Formula & Symmetry & Case & Functional & Electronic density of states near the Fermi level (within about 0.4 eV) [states/eV per atom] \\
\hline
Sc₂TeSe & R3m, no. 160 & sulfur atom occupying a tellurium lattice site (STe), 1/7 substitution & hybrid DFT (HSE06) & 0.331 \\
Ti₂PBi & P6₃/mmc, no. 194 & neutral phosphorus antisite on the bismuth site (PBi), 32 atoms per supercell & DFT (r2SCAN) & 0.542 \\